molybdenum in Im-3m, freestanding 0.95 nm thick membrane with (100) surface orientation, made, 6 monolayers, 300 K, transport along [001] by PBEsol on rescaled r²SCAN geometries (remark: not checked against measurements) => width-normalised ballistic conductance for a chemical potential shift of -0.2 eV 14.9 G₀/nm, width-normalised ballistic conductance for a chemical potential shift of -0.1 eV 14.5 G₀/nm, width-normalised ballistic conductance for a chemical potential shift of +0.1 eV 11.2 G₀/nm, width-normalised ballistic conductance for a chemical potential shift of +0.2 eV 9.38 G₀/nm
copper dialuminide in I4/mcm, freestanding 1.84 nm thick membrane with (110) surface orientation, made, 17-layer slab, Al-terminated on both sides, outermost Al–Al interlayer spacing 1.35 Å before relaxation, ordered O adlayer on the top surface at 4.9 atoms/nm², transport along [001] at 300 K by PBEsol on rescaled r²SCAN geometries (remark: not checked against measurements) => conductance per unit width in the ballistic limit 14.9 G₀/nm, area-normalized ballistic conductance 0.627 ×10¹⁵ S/m², ballistic conductance per unit area normalised by its bulk value 0.548, relative conductivity σ/σ_bulk (constant-τ approximation, same τ for both) 0.352, fraction of the adsorbate-free film's ballistic conductance along the same lattice direction 0.722
RuAl in Pm-3m, free-standing 0.75 nm thick (100) film, 5 atomic layers, both faces Al-terminated, with 5.6 O atoms/nm² adsorbed in an ordered layer on the top face, 300 K, current along [011] by PBEsol on rescaled r²SCAN geometries (remark: not checked against measurements) => conductance per unit width in the ballistic limit 5.68 G₀/nm, area-normalized ballistic conductance 0.592 ×10¹⁵ S/m², ballistic conductance per unit area normalised by its bulk value 0.432, relative conductivity σ/σ_bulk (constant-τ approximation, same τ for both) 0.329, fraction of the adsorbate-free film's ballistic conductance along the same lattice direction 1.22
rhodium metal in Fm-3m, freestanding 0.67 nm thick membrane with (110) surface orientation, made, 5 monolayers, 300 K, transport along [1-10] by PBEsol + non-self-consistent spin-orbit coupling on rescaled r²SCAN geometries (remark: not checked against measurements; functionals differ widely on its moments) => conductance per unit width in the ballistic limit 15.0 G₀/nm, area-normalized ballistic conductance 1.74 ×10¹⁵ S/m², ballistic conductance per unit area normalised by its bulk value 0.760, relative conductivity σ/σ_bulk (constant-τ approximation, same τ for both) 0.518
niobium phosphide in I4_1md, freestanding 0.44 nm thick membrane with (112) surface orientation, made, 4 atomic layers thick, inequivalent surfaces, Nb termination on top, current in the [1-10] direction at 300 K by PBEsol on rescaled r²SCAN geometries (remark: not checked against measurements; very sensitive to the Fermi level) => width-normalised ballistic conductance for a chemical potential shift of -0.2 eV 2.54 G₀/nm, width-normalised ballistic conductance for a chemical potential shift of -0.1 eV 1.54 G₀/nm, width-normalised ballistic conductance for a chemical potential shift of +0.1 eV 1.26 G₀/nm, width-normalised ballistic conductance for a chemical potential shift of +0.2 eV 2.30 G₀/nm
elemental silver in Fm-3m, freestanding 0.71 nm thick membrane with (111) surface orientation, made, 3 monolayers, 300 K, transport along [1-21] by RPBE on rescaled r²SCAN geometries (remark: not checked against measurements) => conductance per unit width in the ballistic limit 8.14 G₀/nm, area-normalized ballistic conductance 0.865 ×10¹⁵ S/m², ballistic conductance per unit area normalised by its bulk value 1.04, relative conductivity σ/σ_bulk (constant-τ approximation, same τ for both) 1.02
tungsten in Im-3m, freestanding 0.45 nm thick membrane with (110) surface orientation, made, 2 monolayers, 300 K, transport along [1-1-1] by PBEsol + non-self-consistent spin-orbit coupling on rescaled r²SCAN geometries (remark: not checked against measurements) => width-normalised ballistic conductance for a chemical potential shift of -0.2 eV 7.06 G₀/nm, width-normalised ballistic conductance for a chemical potential shift of -0.1 eV 7.56 G₀/nm, width-normalised ballistic conductance for a chemical potential shift of +0.1 eV 8.55 G₀/nm, width-normalised ballistic conductance for a chemical potential shift of +0.2 eV 8.18 G₀/nm
molybdenum disilicide in I4/mmm, freestanding 1.17 nm thick membrane with (001) surface orientation, made, conduction along [010] at 300 K, slab of 9 atomic layers cleaved to leave Si 1.29 Å above the underlying Mo plane on each face, ordered array of 9.7 H adatoms per nm² on the upper face by PBEsol on rescaled r²SCAN geometries (remark: not checked against measurements) => width-normalised ballistic conductance for a chemical potential shift of -0.2 eV 5.44 G₀/nm, width-normalised ballistic conductance for a chemical potential shift of -0.1 eV 5.43 G₀/nm, width-normalised ballistic conductance for a chemical potential shift of +0.1 eV 5.76 G₀/nm, width-normalised ballistic conductance for a chemical potential shift of +0.2 eV 5.57 G₀/nm
cobalt monosilicide in P2_13, freestanding 0.88 nm thick membrane with (100) surface orientation, made, slab of 16 atomic layers ending in Co/Si on each side, both truncated 0.87 Å above the next Co/Si plane, 300 K, current flow along the in-plane <100> axis of higher conductance by PBEsol on rescaled r²SCAN geometries (remark: not checked against measurements; functionals differ widely on its moments) => width-normalised ballistic conductance for a chemical potential shift of -0.2 eV 3.06 G₀/nm, width-normalised ballistic conductance for a chemical potential shift of -0.1 eV 3.58 G₀/nm, width-normalised ballistic conductance for a chemical potential shift of +0.1 eV 3.76 G₀/nm, width-normalised ballistic conductance for a chemical potential shift of +0.2 eV 2.64 G₀/nm
cobalt aluminide in Pm-3m, freestanding 1.2 nm thick membrane with (110) surface orientation, made, 6 monolayers, 300 K, transport along [1-10] by DFT (PBEsol) (remark: not checked against measurements) => conductance per unit width in the ballistic limit 6.54 G₀/nm, area-normalized ballistic conductance 0.423 ×10¹⁵ S/m², ballistic conductance per unit area normalised by its bulk value 0.970, relative conductivity σ/σ_bulk (constant-τ approximation, same τ for both) 0.833
iridium in Fm-3m, freestanding 0.77 nm thick membrane with (100) surface orientation, made, slab of 4 atomic layers, ordered O adlayer (6.7 atoms/nm²) on the top surface, 300 K, transport along [001] by r2SCAN meta-GGA (remark: not checked against measurements) => width-normalised ballistic conductance for a chemical potential shift of -0.2 eV 15.4 G₀/nm, width-normalised ballistic conductance for a chemical potential shift of -0.1 eV 15.1 G₀/nm, width-normalised ballistic conductance for a chemical potential shift of +0.1 eV 13.9 G₀/nm, width-normalised ballistic conductance for a chemical potential shift of +0.2 eV 13.8 G₀/nm
IrAl in Pm-3m, freestanding 1.06 nm thick membrane with (110) surface orientation, made, slab of 5 atomic layers, ordered F adlayer (7.9 atoms/nm²) on the top surface, 300 K, transport along [001] by PBEsol + non-self-consistent spin-orbit coupling on rescaled r²SCAN geometries (remark: not checked against measurements) => width-normalised ballistic conductance for a chemical potential shift of -0.2 eV 9.73 G₀/nm, width-normalised ballistic conductance for a chemical potential shift of -0.1 eV 9.55 G₀/nm, width-normalised ballistic conductance for a chemical potential shift of +0.1 eV 8.42 G₀/nm, width-normalised ballistic conductance for a chemical potential shift of +0.2 eV 7.64 G₀/nm
tungsten disilicide in I4/mmm, freestanding 1.78 nm thick membrane with (101) surface orientation, made, 18 atomic layers thick, terminated on each side by Si 0.99 Å above the next W plane before relaxation, current in the [010] direction at 300 K by PBEsol on rescaled r²SCAN geometries (remark: not checked against measurements) => width-normalised ballistic conductance for a chemical potential shift of -0.2 eV 11.4 G₀/nm, width-normalised ballistic conductance for a chemical potential shift of -0.1 eV 10.4 G₀/nm, width-normalised ballistic conductance for a chemical potential shift of +0.1 eV 6.79 G₀/nm, width-normalised ballistic conductance for a chemical potential shift of +0.2 eV 5.64 G₀/nm
gold in Fm-3m, freestanding 1.75 nm thick membrane with (110) surface orientation, made, 12 monolayers, 300 K, transport along [001] by RPBE on rescaled r²SCAN geometries (remark: not checked against measurements) => conductance per unit width in the ballistic limit 16.4 G₀/nm, area-normalized ballistic conductance 0.715 ×10¹⁵ S/m², ballistic conductance per unit area normalised by its bulk value 0.853, relative conductivity σ/σ_bulk (constant-τ approximation, same τ for both) 0.699
nickel monoaluminide in Pm-3m, freestanding 1.29 nm thick membrane with (100) surface orientation, made, thickness 9 atomic layers, two Al-terminated surfaces, plus an ordered top-side H adlayer, areal density 6.1 at./nm², T = 300 K, I ∥ [011] by PBEsol on rescaled r²SCAN geometries (remark: not checked against measurements) => conductance per unit width in the ballistic limit 14.9 G₀/nm, area-normalized ballistic conductance 0.894 ×10¹⁵ S/m², ballistic conductance per unit area normalised by its bulk value 0.867, relative conductivity σ/σ_bulk (constant-τ approximation, same τ for both) 0.749, fraction of the adsorbate-free film's ballistic conductance along the same lattice direction 0.921
rhodium aluminide in Pm-3m, freestanding 1.05 nm thick membrane with (110) surface orientation, made, slab of 5 atomic layers, ordered Cl adlayer (8 atoms/nm²) on the top surface, 300 K, transport along [001] by PBEsol on rescaled r²SCAN geometries (remark: not checked against measurements; the adsorbed atoms are so close that they probably repel and overlap) => width-normalised ballistic conductance for a chemical potential shift of -0.2 eV 9.23 G₀/nm, width-normalised ballistic conductance for a chemical potential shift of -0.1 eV 8.46 G₀/nm, width-normalised ballistic conductance for a chemical potential shift of +0.1 eV 7.72 G₀/nm, width-normalised ballistic conductance for a chemical potential shift of +0.2 eV 7.09 G₀/nm
tantalum disilicide in P6_222, freestanding 0.44 nm thick membrane with (0001) surface orientation, made, 2 monolayers, 300 K, transport along [11-20] by r2SCAN meta-GGA (remark: not checked against measurements) => width-normalised ballistic conductance for a chemical potential shift of -0.2 eV 3.43 G₀/nm, width-normalised ballistic conductance for a chemical potential shift of -0.1 eV 3.81 G₀/nm, width-normalised ballistic conductance for a chemical potential shift of +0.1 eV 3.64 G₀/nm, width-normalised ballistic conductance for a chemical potential shift of +0.2 eV 2.97 G₀/nm
Cu in Fm-3m, free-standing 3.1 nm thick (111) film, 15 atomic layers, with 9 N atoms/nm² adsorbed in an ordered layer on the top face, 300 K, current along [10-1] by r2SCAN meta-GGA (remark: not checked against measurements; the adsorbed layer is unstable against desorbing as molecules) => conductance per unit width in the ballistic limit 33.0 G₀/nm, area-normalized ballistic conductance 0.826 ×10¹⁵ S/m², ballistic conductance per unit area normalised by its bulk value 0.703, relative conductivity σ/σ_bulk (constant-τ approximation, same τ for both) 0.537, fraction of the adsorbate-free film's ballistic conductance along the same lattice direction 0.708
tantalum metal in Im-3m, freestanding 0.48 nm thick membrane with (111) surface orientation, made, 5 monolayers, 300 K, transport along [10-1] by PBEsol + non-self-consistent spin-orbit coupling on rescaled r²SCAN geometries (remark: not checked against measurements; functionals differ widely on its moments) => width-normalised ballistic conductance for a chemical potential shift of -0.2 eV 4.20 G₀/nm, width-normalised ballistic conductance for a chemical potential shift of -0.1 eV 3.89 G₀/nm, width-normalised ballistic conductance for a chemical potential shift of +0.1 eV 4.80 G₀/nm, width-normalised ballistic conductance for a chemical potential shift of +0.2 eV 4.88 G₀/nm
cobalt disilicide in Fm-3m, freestanding 1.23 nm thick membrane with (111) surface orientation, made, conduction along [10-1] at 300 K, slab of 12 atomic layers cleaved to leave Si 0.77 Å above the underlying Co plane on each face, ordered array of 8.2 O adatoms per nm² on the upper face by RPBE on rescaled r²SCAN geometries (remark: not checked against measurements) => conductance per unit width in the ballistic limit 12.7 G₀/nm, area-normalized ballistic conductance 0.794 ×10¹⁵ S/m², ballistic conductance per unit area normalised by its bulk value 1.01, relative conductivity σ/σ_bulk (constant-τ approximation, same τ for both) 0.731, fraction of the adsorbate-free film's ballistic conductance along the same lattice direction 0.951
Nb in Im-3m, free-standing 0.5 nm thick (100) film, 3 atomic layers, 300 K, current along [011] by RPBE on rescaled r²SCAN geometries (remark: not checked against measurements) => conductance per unit width in the ballistic limit 7.50 G₀/nm, area-normalized ballistic conductance 1.16 ×10¹⁵ S/m², ballistic conductance per unit area normalised by its bulk value 0.632, relative conductivity σ/σ_bulk (constant-τ approximation, same τ for both) 0.566
scandium trialuminide in Pm-3m, freestanding 0.71 nm thick membrane with (111) surface orientation, made, slab of 3 atomic layers, ordered N adlayer (3.5 atoms/nm²) on the top surface, 300 K, transport along [10-1] by RPBE on rescaled r²SCAN geometries (remark: not checked against measurements) => conductance per unit width in the ballistic limit 3.70 G₀/nm, area-normalized ballistic conductance 0.400 ×10¹⁵ S/m², ballistic conductance per unit area normalised by its bulk value 0.712, relative conductivity σ/σ_bulk (constant-τ approximation, same τ for both) 0.320, fraction of the adsorbate-free film's ballistic conductance along the same lattice direction 1.14
PtAl in P2_13, freestanding 1.72 nm thick membrane with (110) surface orientation, made, 30-atomic-layer slab, Al-terminated on both sides, unrelaxed spacing of 0.65 Å to the subsurface Al/Pt layer, T = 300 K, transport along [001] by RPBE on rescaled r²SCAN geometries (remark: not checked against measurements) => conductance per unit width in the ballistic limit 7.32 G₀/nm, area-normalized ballistic conductance 0.324 ×10¹⁵ S/m², ballistic conductance per unit area normalised by its bulk value 1.40, relative conductivity σ/σ_bulk (constant-τ approximation, same τ for both) 0.983
Co in P63/mmc, free-standing 0.43 nm thick (10-10) film, 4 atomic layers, both faces Co-terminated and cut 0.71 Å above the next layer, 300 K, current along [0001] by r²SCAN on rescaled PBEsol geometries (remark: not checked against measurements) => conductance per unit width in the ballistic limit 5.69 G₀/nm, area-normalized ballistic conductance 1.03 ×10¹⁵ S/m², ballistic conductance per unit area normalised by its bulk value 0.752, relative conductivity σ/σ_bulk (constant-τ approximation, same τ for both) 0.815, majority-spin ballistic conductance fraction G_maj/(G_maj + G_min) 45 %
nickel disilicide in Fm-3m, freestanding 0.62 nm thick membrane with (111) surface orientation, made, 6 atomic layers thick, terminated on each side by Si 0.78 Å above the next Ni plane before relaxation, current in the [10-1] direction at 300 K by RPBE on rescaled r²SCAN geometries (remark: not checked against measurements; a slightly lower magnetic state may exist) => width-normalised ballistic conductance for a chemical potential shift of -0.2 eV 3.66 G₀/nm, width-normalised ballistic conductance for a chemical potential shift of -0.1 eV 3.93 G₀/nm, width-normalised ballistic conductance for a chemical potential shift of +0.1 eV 5.76 G₀/nm, width-normalised ballistic conductance for a chemical potential shift of +0.2 eV 5.43 G₀/nm
titanium mononitride in Fm-3m, freestanding 3.06 nm thick membrane with (111) surface orientation, made, 25 atomic layers, Ti-terminated on both sides, T = 300 K, transport along [1-21] by PBEsol on rescaled r²SCAN geometries (remark: not checked against measurements) => width-normalised ballistic conductance for a chemical potential shift of -0.2 eV 26.7 G₀/nm, width-normalised ballistic conductance for a chemical potential shift of -0.1 eV 26.9 G₀/nm, width-normalised ballistic conductance for a chemical potential shift of +0.1 eV 29.3 G₀/nm, width-normalised ballistic conductance for a chemical potential shift of +0.2 eV 31.0 G₀/nm
Ru2Si in Pnma, freestanding 0.44 nm thick membrane with (100) surface orientation, made, 10 atomic layers thick, terminated on each side by Ru 0.18 Å above the next Si plane before relaxation, current in the [010] direction at 300 K by PBEsol + non-self-consistent spin-orbit coupling on rescaled r²SCAN geometries (remark: not checked against measurements; functionals differ widely on its moments) => conductance per unit width in the ballistic limit 5.64 G₀/nm, area-normalized ballistic conductance 0.999 ×10¹⁵ S/m², ballistic conductance per unit area normalised by its bulk value 1.37, relative conductivity σ/σ_bulk (constant-τ approximation, same τ for both) 0.967
zirconium mononitride in Fm-3m, freestanding 1.37 nm thick membrane with (100) surface orientation, made, 6 monolayers, 300 K, transport along [011] by PBEsol on rescaled r²SCAN geometries (remark: not checked against measurements) => conductance per unit width in the ballistic limit 16.5 G₀/nm, area-normalized ballistic conductance 0.935 ×10¹⁵ S/m², ballistic conductance per unit area normalised by its bulk value 0.817, relative conductivity σ/σ_bulk (constant-τ approximation, same τ for both) 0.761
aluminum in Fm-3m, freestanding 0.69 nm thick membrane with (111) surface orientation, made, slab of 3 atomic layers, ordered O adlayer (7.3 atoms/nm²) on the top surface, 300 K, transport along [1-21] by RPBE on rescaled r²SCAN geometries (remark: not checked against measurements) => width-normalised ballistic conductance for a chemical potential shift of -0.2 eV 6.90 G₀/nm, width-normalised ballistic conductance for a chemical potential shift of -0.1 eV 6.75 G₀/nm, width-normalised ballistic conductance for a chemical potential shift of +0.1 eV 5.62 G₀/nm, width-normalised ballistic conductance for a chemical potential shift of +0.2 eV 5.12 G₀/nm
platinum silicide in Pnma, freestanding 0.6 nm thick membrane with (001) surface orientation, made, 8 atomic layers thick, terminated on each side by Si 0.66 Å above the next Pt plane before relaxation, current in the [010] direction at 300 K by r2SCAN meta-GGA (remark: not checked against measurements) => width-normalised ballistic conductance for a chemical potential shift of -0.2 eV 7.49 G₀/nm, width-normalised ballistic conductance for a chemical potential shift of -0.1 eV 6.98 G₀/nm, width-normalised ballistic conductance for a chemical potential shift of +0.1 eV 6.70 G₀/nm, width-normalised ballistic conductance for a chemical potential shift of +0.2 eV 6.41 G₀/nm
MoP in P-6m2, free-standing 1.12 nm thick (10-10) film, 8 atomic layers, unlike faces with the top one P-terminated, with 9.7 H atoms/nm² adsorbed in an ordered layer on the top face, 300 K, current along [0001] by PBEsol on rescaled r²SCAN geometries (remark: not checked against measurements) => conductance per unit width in the ballistic limit 7.25 G₀/nm, area-normalized ballistic conductance 0.504 ×10¹⁵ S/m², ballistic conductance per unit area normalised by its bulk value 0.665, relative conductivity σ/σ_bulk (constant-τ approximation, same τ for both) 0.393, fraction of the adsorbate-free film's ballistic conductance along the same lattice direction 0.822
titanium aluminide in P4/mmm, freestanding 0.61 nm thick membrane with (001) surface orientation, made, indices of the four-atom cell, 3 atomic layers, both faces Al-terminated, 300 K, current along [100] by PBEsol on rescaled r²SCAN geometries (remark: not checked against measurements) => width-normalised ballistic conductance for a chemical potential shift of -0.2 eV 4.80 G₀/nm, width-normalised ballistic conductance for a chemical potential shift of -0.1 eV 4.37 G₀/nm, width-normalised ballistic conductance for a chemical potential shift of +0.1 eV 3.70 G₀/nm, width-normalised ballistic conductance for a chemical potential shift of +0.2 eV 4.13 G₀/nm